Calculated properties

compound	symmetry	case	theory	remark	result
IrBaO$_3$	Pnma	-	r2SCAN	-	average surface energy γ$_{avg}$ of the Wulff particle 0.70 J m-2; area fraction of the dominant facet family in the Wulff shape 47 %; flatness of the Wulff polyhedron 1.08; elongation ratio of the Wulff shape 2.16; sphericity of the Wulff shape 0.85; formation energy of a 5 nm nanoparticle -1.734 eV/atom
NdCsSe$_2$	R$\bar{3}$m	-	HSE06	4f levels left out	calculated energy band gap 2.6 eV
Sc$_4$C$_2$SBr	R$\bar{3}$m	-	r2SCAN	-	calculated energy band gap 0.0 eV
MnSb$_2$O$_4$	Pbcn	-	r²SCAN+U	-	magnetization M 0.0 Bohr magnetons per atom
In2Se2S	I41md	(211) surface	r²SCAN+rVV10	-	surface energy per unit area 0.5 J m-2
GeTa$_4$Te$_4$	Pbam	(010) surface plane	r²SCAN+rVV10	-	surface energy per unit area 0.1 J m-2
TaBiLi$_2$O$_6$	P2/c	-	HSE06	-	calculated energy band gap 3.2 eV
Ti6PdZn	Pmna	-	r²SCAN+rVV10	the magnetic order is undecided	site magnetic moment (max.) 0.33 Bohr magnetons; magnetisation μ$_{0M}$ 0.00 T; spin polarization ratio at the Fermi energy (absolute value) 0.00 %; min(E$_{non}$-FM) − E$_{FM}$ -4 meV per magnetic atom
Ba$_3$PdV$_4$P$_8$O$_{32}$	C2/m	-	r²SCAN+U	-	calculated energy band gap 0.5 eV
TcB3O8	No. 4	-	HSE06	-	calculated energy band gap 3.9 eV
Ga$_{15}$PdY$_{16}$O$_{48}$	P$\bar{1}$	-	r²SCANh	-	volumetric mass density 6.33 g/cm^3; ΔE vs. competing phases 40 meV/atom
NiLu$_2$Sb$_2$	P$\bar{4}$m2	-	r2SCAN	-	modulus of elasticity in shear 50 GPa; Young modulus 124 GPa